Simulation summary

| crystal | symmetry | method | nearest-neighbour bond length d(Hf–Ni) [Å] | nearest-neighbour bond length d(Li–Ga) [Å] | nearest-neighbour bond length d(Li–Hf) [Å] |
|---|---|---|---|---|---|
| LiHfNiGa | F-43m | r2SCAN meta-GGA | 2.61 | 2.61 | 2.61 |